formula & case & method & remark & lowest single-hop migration barrier of N$_{2}$ in charge state 0 [eV] \\
\hline
an interstitial N2 molecule in amorphous In-Ga-Zn oxide (In:Ga:Zn = 3:2:1) & mean over sites beside voids & DD-PBE0 & a learned potential made the glass; not checked against measurements; a lower hop is often missed; one hop doesn't show how mobile it is & 1.59 \\